First-principles data

Within MACE-MPA-0 (machine-learned potential), Mn2Co3Al (space group Cmmm) (+1.5% biaxial strain in the (100) plane) is found to have a lowest optical phonon at the zone centre (negative if imaginary) of 131.6 cm⁻¹.
Within HISS+SOC, La4O4BrClI2 (space group I4mm) is found to have a bulk modulus of 23 GPa.
Within PET-OMat-S (machine-learned potential), Zn₅Cd₂S₅Te₂ (space group #160) is found to have a volume of 24.5 Å³/atom.
Within SG4, Ti₅Te (space group #65) is found to have a lowest optical phonon at the zone centre (negative if imaginary) of 131.8 cm⁻¹.
Within PBEsol+D3(BJ), MgLiCsS₂ (space group #12) is found to have a calculated smallest direct gap of 3.064 eV.
Within HSE06, Al₅CuMoNb (space group #25) (remark: doubtful: it includes the strain energy of another functional's geometry) is found to have a formation energy of -0.37 eV/atom.
AlFe₄VSi₂ (space group #166) (-2.25% equibiaxial strain in (101̄0), other strain components zero) was studied in SevenNet-l3i5 (machine-learned potential), where its energy relative to the unstrained cell equals 23.95 meV/atom and its mean in-plane stress, positive in tension equals -16.03 GPa.
Within mTASK, Sn₃S₂Se₄ (space group #164) is found to have a calculated band gap of 1.66 eV.
Within r²SCAN, InSc2Al2N5 (space group Imm2) is found to have a volume of 12.9 Å³/atom.
Within GGA-PBEsol, Sr₂RbO₆At (space group #148) is found to have an electron effective mass of 0.67 m_e.
Ru₄Mo₃Ti (space group #187) was studied in HSE06, where its density of states within about 0.2 eV of the Fermi level equals 0.753 states/eV per atom.
Ru₃As₂ (space group #164) (in the unit cell of Ru₃P₂) was studied in LDA, where its density of states within about 0.2 eV of the Fermi level equals 0.514 states/eV per atom.